With DFT (PBEsol), we obtain for In2SnS (I-42d) a volume per atom of 31 Å^3/atom.
Calculations on Mn2ReFeB4 (Pm) with DFT (r2SCAN) yield a volume per atom of 9 Å^3/atom.
Calculations on CSe2 (Cmce) (at 4.5 GPa) with SCAN+rVV10 yield a volume per atom of 22 Å^3/atom.
With DFT (r2SCAN), we obtain for ZnCd$_{4}$SeTe$_{4}$ (I$\bar{4}$m2) ((001) biaxial strain, ε = -0.75%) a volume per atom of 32 Å^3/atom.